{"formula": "ordered Ba₀.₅Sr₀.₅Cl₂", "sg": "P4/mmm, no. 123", "case": "superlattice, 1/1 stacking", "xc": "r²SCAN", "remark": "doubtful: two programs disagree under PBEsol", "mean electron effective mass [electron masses]": 0.75}
{"formula": "YAgSn2S4", "sg": "P2/m", "xc": "LDA", "shear modulus (Hill average) [GPa]": 28.97, "Young's modulus (Hill average) [GPa]": 76.97, "Poisson's ratio (Hill average)": 0.329, "longitudinal speed of sound in a polycrystal [km/s]": 4.584, "transverse speed of sound in a polycrystal [km/s]": 2.317}
{"formula": "GeNH₆F", "sg": "R3m, no. 160", "xc": "r2SCAN+D3(BJ)", "remark": "doubtful", "lattice constant c [Å]": 14.95}
{"formula": "MgTiCu₄", "sg": "F4̄3m, no. 216", "xc": "vdW-DF-C09", "density of states within about 0.2 eV of the Fermi level [states/eV per atom]": 0.559}
{"formula": "K2TeBr4I2", "sg": "I4/m", "xc": "HSE06", "volume [Å³ per atom]": 39.0}
{"formula": "KAuH2", "sg": "Immm", "xc": "PBEsol", "lowest optical phonon at the zone centre (negative if imaginary) [cm⁻¹]": -46.63}
{"formula": "PdAg", "sg": "Fd3̄m, no. 227", "xc": "r²SCAN", "resistivity at 300 K [μΩ cm]": 3.7}
{"formula": "double perovskite barium lutetium tantalate", "xc": "BEEF-vdW", "lowest optical phonon at the zone centre (negative if imaginary) [cm⁻¹]": -42.11}